Within DFT (r2SCAN), Rb3GdSi2O7 (space group P63/mmc) is found to have a Rb 4p orbital occupancy per atom of 5.9, a rubidium 4p band centre (filled states only, valence band top at zero) of -9.17 eV, a Gd 5d orbital occupancy per atom of 1.3, a gadolinium 5d band centre (filled states only, valence band top at zero) of -2.73 eV, a Gd 4f orbital occupancy per atom of 7.1 and a gadolinium 4f band centre (filled states only, valence band top at zero) of -2.14 eV. CrRuO4 (space group I41md) was studied in r²SCAN+U, where its Cr 3d orbital occupancy per atom equals 4.0, its centre of gravity of the occupied Cr 3d states with respect to the Fermi energy equals -3.10 eV, its Ru 4d orbital occupancy per atom equals 5.6, its centre of gravity of the occupied Ru 4d states with respect to the Fermi energy equals -4.50 eV, its O 2p orbital occupancy per atom equals 4.9 and its centre of gravity of the occupied O 2p states with respect to the Fermi energy equals -4.26 eV. RbIBr (space group I4/mmm) was studied in r²SCAN+rVV10, where its Rb 4p orbital occupancy per atom equals 6.0, its rubidium 4p band centre (filled states only, valence band top at zero) equals -9.53 eV, its I 5p orbital occupancy per atom equals 5.1, its iodine 5p band centre (filled states only, valence band top at zero) equals -1.61 eV, its Br 4p orbital occupancy per atom equals 5.7 and its bromine 4p band centre (filled states only, valence band top at zero) equals -1.12 eV. Mg₂Ni(SeO₃)₂Cl₂ (space group C2/m) was studied in r²SCAN+U, where its Ni 3d orbital occupancy per atom equals 8.2, its nickel 3d band centre (filled states only, valence band top at zero) equals -2.83 eV, its Se 4p orbital occupancy per atom equals 2.1, its selenium 4p band centre (filled states only, valence band top at zero) equals -5.02 eV, its Cl 3p orbital occupancy per atom equals 5.7 and its chlorine 3p band centre (filled states only, valence band top at zero) equals -1.50 eV. Cu₂InGaO₄ (space group P3̄m1) was studied in DFT (r2SCAN), where its Ga 4s orbital occupancy per atom equals 0.6, its gallium 4s band centre (filled states only, valence band top at zero) equals -7.45 eV, its Ga 4p orbital occupancy per atom equals 0.8, its gallium 4p band centre (filled states only, valence band top at zero) equals -5.33 eV, its O 2p orbital occupancy per atom equals 5.0 and its oxygen 2p band centre (filled states only, valence band top at zero) equals -4.66 eV. Within r²SCAN+rVV10, C₂₈H₂₂Cl₂N₂ (space group P1̄) is found to have a Cl 3p orbital occupancy per atom of 5.7 and a chlorine 3p band centre (filled states only, valence band top at zero) of -1.37 eV. Within r²SCAN+rVV10, Cs₂Ag₂BaI₆ (space group C2/m) is found to have a Cs 5p orbital occupancy per atom of 6.0, a cesium 5p band centre (filled states only, valence band top at zero) of -7.73 eV, an Ag 4d orbital occupancy per atom of 9.9, a silver 4d band centre (filled states only, valence band top at zero) of -2.88 eV, a Ba 5p orbital occupancy per atom of 6.0 and a barium 5p band centre (filled states only, valence band top at zero) of -12.57 eV. Within DFT (r2SCAN), HfPd₁₂In₃ (space group P4/mmm) is found to have an In 5p orbital occupancy per atom of 1.9 and a centre of gravity of the occupied In 5p states with respect to the Fermi energy of -3.60 eV.